Simulation summary

1. antipolar orthorhombic (Pbca) Hf0.5Zr0.5O2, clamped to the polar phase's (111) plane at -2% biaxial strain, in its own lowest orientation, one quasi-random Hf16Zr16O64 cell: LDA (remark: not checked against measurements) film energy relative to the polar orthorhombic phase (Pca2_1) film -21.4 meV per formula unit
2. Ce-substituted Pbca Hf0.5Zr0.5O2 (antipolar orthorhombic), Ce/(all cations) = 6.25%, clamped to the polar phase's (111) plane at +1% biaxial strain, in its own lowest orientation, one quasi-random Hf15Zr15Ce2O64 cell: r2SCAN+rVV10 (remark: not checked against measurements) film energy relative to the polar orthorhombic phase (Pca2_1) film -10.0 meV per formula unit
3. orthorhombic Pca2₁ HfO2, clamped to the polar phase's (101) plane at +1% biaxial strain, in its own lowest orientation: r2SCAN (remark: not checked against measurements) film energy relative to the polar orthorhombic phase (Pca2_1) film -0.4 meV per formula unit
4. polar orthorhombic (Pca21) Hf0.5Zr0.5O2 with Ga on 6.25% of the cation sites and compensating vacancies on 1.56% of the O sites, clamped to the polar phase's (001) plane at -3% biaxial strain, in its own lowest orientation, one quasi-random Hf15Zr15Ga2O63 cell: LDA (remark: not checked against measurements) film energy relative to the polar orthorhombic phase (Pca2_1) film -59.7 meV per formula unit
5. polar orthorhombic (Pca21) HfO2 with Ca on 3.12% of the cation sites and compensating vacancies on 1.56% of the O sites, clamped to the polar phase's (001) plane at +2% biaxial strain, in its own lowest orientation, one quasi-random Hf31CaO63 cell: r2SCAN (remark: not checked against measurements) film energy relative to the polar orthorhombic phase (Pca2_1) film -15.9 meV per formula unit
6. polar orthorhombic (Pca21) HfO2 with Al on 6.25% of the cation sites and compensating vacancies on 1.56% of the O sites, clamped to the polar phase's (111) plane at +1% biaxial strain, in its own lowest orientation, one quasi-random Hf30Al2O63 cell: HSE06 on r2SCAN+rVV10 geometries (remark: not checked against measurements) film energy relative to the polar orthorhombic phase (Pca2_1) film 0.0 meV per formula unit
7. Y-doped m-ZrO2 (P21/c), 6.25 cat% Y, with 1.56% compensating O vacancies, clamped to the polar phase's (001) plane at -1% biaxial strain, in its own lowest orientation, one quasi-random Zr30Y2O63 cell: LDA (remark: not checked against measurements) film energy relative to the polar orthorhombic phase (Pca2_1) film -15.8 meV per formula unit
8. P42/nmc tetragonal Hf0.5Zr0.5O2, Sc on 6.25% of cation sites, compensating O vacancies on 1.56% of O sites, clamped to the polar phase's (111) plane at 0% biaxial strain, in its own lowest orientation, one quasi-random Hf15Zr15Sc2O63 cell: PBEsol (remark: the same calculation in r2SCAN+rVV10 missed its lab check) film energy relative to the polar orthorhombic phase (Pca2_1) film 33.0 meV per formula unit
9. Ce-doped monoclinic ZrO2 (P21/c) with 6.25% of cation sites substituted, clamped to the polar phase's (001) plane at -3% biaxial strain, in its own lowest orientation, one quasi-random Zr30Ce2O64 cell: LDA (remark: not checked against measurements; the monoclinic phase is strongly distorted) film energy relative to the polar orthorhombic phase (Pca2_1) film -12.9 meV per formula unit
10. polar orthorhombic (Pca21) ZrO2 with Sc on 6.25% of the cation sites and compensating vacancies on 1.56% of the O sites, clamped to the polar phase's (001) plane at -3% biaxial strain, in its own lowest orientation, one quasi-random Zr30Sc2O63 cell: r2SCAN (remark: not checked against measurements) film energy relative to the polar orthorhombic phase (Pca2_1) film -59.2 meV per formula unit
11. polar orthorhombic (Pca21) Hf0.5Zr0.5O2 with Gd on 6.25% of the cation sites and compensating vacancies on 1.56% of the O sites, clamped to the polar phase's (111) plane at 0% biaxial strain, in its own lowest orientation, one quasi-random Hf15Zr15Gd2O63 cell: LDA (remark: not checked against measurements) film energy relative to the polar orthorhombic phase (Pca2_1) film 0.0 meV per formula unit
12. Si-doped monoclinic Hf0.5Zr0.5O2 (P21/c) with 6.25% of cation sites substituted, clamped to the polar phase's (001) plane at -2% biaxial strain, in its own lowest orientation, one quasi-random Hf15Zr15Si2O64 cell: r2SCAN (remark: not checked against measurements; the monoclinic phase is strongly distorted) film energy relative to the polar orthorhombic phase (Pca2_1) film -45.6 meV per formula unit
13. La-doped m-Hf0.5Zr0.5O2 (P21/c), 6.25 cat% La, with 1.56% compensating O vacancies, clamped to the polar phase's (001) plane at -3% biaxial strain, in its own lowest orientation, one quasi-random Hf15Zr15La2O63 cell: r2SCAN (remark: not checked against measurements) film energy relative to the polar orthorhombic phase (Pca2_1) film -15.5 meV per formula unit
14. Ti-doped monoclinic ZrO2 (P21/c) with 6.25% of cation sites substituted, clamped to the polar phase's (001) plane at -1% biaxial strain, in its own lowest orientation, one quasi-random Zr30Ti2O64 cell: HSE06 on r2SCAN+rVV10 geometries (remark: not checked against measurements) film energy relative to the polar orthorhombic phase (Pca2_1) film -53.4 meV per formula unit
15. polar orthorhombic (Pca21) HfO2 with Ba on 3.12% of the cation sites and compensating vacancies on 1.56% of the O sites, clamped to the polar phase's (001) plane at -1% biaxial strain, in its own lowest orientation, one quasi-random Hf31BaO63 cell: PBEsol (remark: not checked against measurements) film energy relative to the polar orthorhombic phase (Pca2_1) film 0.0 meV per formula unit
16. polar orthorhombic (Pca21) HfO2 with Mg on 3.12% of the cation sites and compensating vacancies on 1.56% of the O sites, clamped to the polar phase's (111) plane at 0% biaxial strain, in its own lowest orientation, one quasi-random Hf31MgO63 cell: PBEsol (remark: not checked against measurements) film energy relative to the polar orthorhombic phase (Pca2_1) film 0.0 meV per formula unit